## clean Si(100)-p(2×2) with buckled dimers, surface Si atom (bonded to 3 Si, and to N of the adsorbate; 0.3 Å below the adsorbate-free surface's top heavy atom; one of 2 alike) beside intact adsorbed Ta(NMe2)5, adsorption density 0.85 nm⁻²
r2SCAN+rVV10 results
remark: partly dissociated, with a bond stretched by over 18%; at best metastable, as a reacted form is lower
length of the shortest silicon–silicon bond: 2.35 Å
length of the longest silicon–silicon bond: 2.40 Å
silicon–nitrogen bond distance to the adsorbate: 1.89 Å